With rev-vdW-DF2, we obtain for VTi3S3Se5 (space group P3m1) (+3% axial strain in the [1-100] direction) a mean transverse strain of -0.749 %.
With r²SCAN, we obtain for ordered Cu4Sn0.5Ge0.5 (space group P422) (+0.5% axial strain in the [110] direction) a mean transverse strain of -0.168 %.
With HSE06, we obtain for Sn3PtS7Te (space group R3m) (+3% uniaxial strain along [0001]) a mean transverse strain of -0.705 %.
Calculations on ordered Sn0.5Si0.125Ge0.375 (space group R3m) (+0.75% axial strain in the [0001] direction) with r²SCAN yield a mean transverse strain of -0.157 %.
Calculations on 1T-TiSe2 (+0.75% axial strain in the [1-100] direction) with r²SCAN+D3(BJ) yield a mean transverse strain of -0.182 %.
Calculations on Nb2Ta6Sc (space group P-3m1) (+2% axial strain in the [11-20] direction) with r²SCAN yield a mean transverse strain of -0.733 %.
With r²SCAN, we obtain for BaB2O4 (space group R3c) (+1% uniaxial strain along [0001]) a mean transverse strain of -0.136 %.
Calculations on Mo5Ge3 (space group I4/mcm) (-2.25% axial strain in the [110] direction) with r²SCAN yield a mean transverse strain of 0.682 %.